Computed values

[r2SCAN+rVV10] amorphous SiO₂ surface bearing 4.1 Si-CH₃ groups per square nanometer, etch step (*O)3Si(CH3) + HF(g) + H2O(g) → (*O)2SiF(CH3) + *OH + H2O(g) (HF breaking the Si-O back bond, with H2O as the proton's relay), initial d(Si-O) = 1.61, 1.64, 1.66 Å and d(Si-C) = 1.84 Å at the reacting Si, 1.66 Å bond broken, cell area 1.45 nm² (remark: one patch of a glass that a learned potential made; one site of one small amorphous model): zero-point energy term ΔZPE in the reaction barrier from the adsorbed state = -0.03 eV, vibrational zero-point correction to the saddle-point energy relative to the infinitely separated reactants = 0.14 eV, ZPE correction to the coadsorption energy of both molecules before reaction = 0.17 eV